α-cristobalite SiO2(101) with 4.9 single silanols per nm², band of the symmetric Ru-C stretch of CH bonded to two C and Ru (one mode per cell) at the reacting site after the step O-H* + Ru(EtCp)(dmpd) → O-Ru(EtCp)* + Hdmpd (dmpd = 2,4-dimethylpentadienyl), 1.6 nm² cell | PBEsol (remark: the product may have lower forms) | avg. bond length (stretching bonds): 2.094 angstrom
clean Si(111)-2×2 with adatoms, band of the Si-Si stretch of SiH3 bonded to Si (mixed with the motion of the slab's own bonds; 2 modes per cell) at the reacting site after the step Si2H6(g) → SiH3* + SiH3* (at an adatom and the nearest rest atom (bare Si and bare Si)), cell area 1.5 nm² | PBEsol (remark: the product may have lower forms) | avg. bond length (stretching bonds): 2.348 angstrom
β-Si$_3$N$_4$(0001) with NH$_2$ and NH coverages of 6.0 and 6.0 nm⁻², band of the C-O stretch of CO bonded to Mo (the higher in wavenumber of 2 such; one mode per cell) at the reacting site after the step Mo(CO)6 → Mo(CO)5* + CO, cell area 1.5 nm² | rev-vdW-DF2 (remark: the product may have lower forms) | avg. bond length (stretching bonds): 1.161 angstrom
Ge(100)-2×1 saturated with one OH and one H per dimer (OH groups aligned on one side of the row), band of the O-H stretch of OH bonded to Ge (one mode per cell) at the reacting site after the step O-H* + SiMe3(NMe2) → O-SiMe3* + HNMe2, cell area 1.3 nm² | PBEsol (remark: the product may have lower forms) | avg. bond length (stretching bonds): 0.974 angstrom